Computed values

amorphous TiO2 with 4.1 OH per nm², MoCl5 adsorbed on a full inhibitor layer of trimethoxy(propyl)silane (bound by Si(nPr)(OMe)3 + H* → SiC5H13O2* + CH4O; 2.0 per nm²), less one molecule per cell,, 1.46 nm² cell / r²SCAN+rVV10 (remark: one patch of a glass that a learned potential made) / minimum interatomic distance between Cl of the adsorbed molecule and Ti of the substrate surface: 2.40 Å / minimum interatomic distance between Mo of the adsorbed molecule and O of the substrate surface: 1.88 Å / height of the precursor Mo atom above the topmost heavy atom of the undisturbed layer: 0.3 Å / Q$_{Bader}$(adsorbate): -0.28 e
pristine (100) surface of TiN, MoOCl4 adsorbed on a full inhibitor layer of bis(dimethylamino)dimethylsilane (bound by SiMe2(NMe2)2 → SiC4H12N* + C2H6N*; 1.1 per nm²), 1.78 nm² cell / r²SCAN+rVV10 / minimum interatomic distance between Cl of the adsorbed molecule and Ti of the substrate surface: 2.43 Å / shortest oxygen–silicon distance, from the molecule to an inhibitor: 1.81 Å / minimum interatomic distance between O of the adsorbed molecule and Ti of the substrate surface: 1.90 Å / height of the precursor Mo atom above the topmost heavy atom of the undisturbed layer: -0.8 Å / Q$_{Bader}$(adsorbate): -2.31 e
bare TiSi$_{2}$ (C54) (001), HfCl4 adsorbed on a full inhibitor layer of butanal (bound by butanal → C4H7O* + H*; 3.8 per nm²), 1.57 nm² cell / r²SCAN+rVV10 (remark: the inhibitors move aside, over an unknown barrier; the slab has a lower form) / minimum interatomic distance between Cl of the adsorbed molecule and Ti of the substrate surface: 2.52 Å / shortest hafnium–oxygen distance, from the molecule to an inhibitor: 2.04 Å / height of the precursor Hf atom above the topmost heavy atom of the undisturbed layer: -2.0 Å / Q$_{Bader}$(adsorbate): -0.13 e